{"formula": "HfZrO4", "sg": "Pc", "case": "tantalum atom occupying a hafnium lattice site adjacent to a magnesium atom occupying a hafnium lattice site (Ta_Hf–Mg_Hf), polar orthorhombic phase, alternating Hf/Zr (001) layers, charge state 0, S = 1/2, approximately C1 symmetry", "xc": "HSE", "net spin on all the Hf atoms [electrons]": -0.01, "net spin on all the Mg atoms [electrons]": 0.00, "net spin on all the O atoms [electrons]": 1.03, "net spin on all the Ta atoms [electrons]": 0.00, "net spin on all the Zr atoms [electrons]": -0.02}